First-principles data

compound & symmetry & system & functional & remark & result \\
\hline
beta-Si3N4 & P63/m & interstitial B & DD-RSH-CAM & the guest may have taken a host atom's site & minimum B–N interatomic distance in charge state +1 1.47 Å; minimum B–N interatomic distance in charge state 0 1.49 Å \\
scandium aluminum nitride ScAl7N8 & Cm, No. 8 & B_{Sc}, ordered phase of the alloy & HSE06 & this charge state isn't settled & minimum B–N interatomic distance in charge state +2 1.51 Å; displacement of B from the lattice site in charge state +2 0.54 Å; minimum B–N interatomic distance in charge state 0 1.66 Å; displacement of B from the lattice site in charge state 0 0.07 Å \\